First-principles data

Task: estimate the B1WC result for ordered Rb0.5K0.5AgTe in P-3m1.
Answer: calculated minimum vertical band gap 1.401 eV

Task: estimate the DFT (r2SCAN) result for SrRbCsSe2O8 in R3m (remark: without LO-TO splitting).
Answer: maximum zone-center phonon frequency (no LO-TO splitting) 910 1/cm

Task: estimate the DFT-PBEsol result for Sr3Ga2O6 in I4/mmm (remark: without LO-TO splitting).
Answer: maximum zone-center phonon frequency (no LO-TO splitting) 640 1/cm

Task: estimate the DFT (LDA) result for chalcopyrite InCuTe2.
Answer: lowest Γ-point phonon frequency excluding acoustic modes (imaginary reported as negative) 46.56 1/cm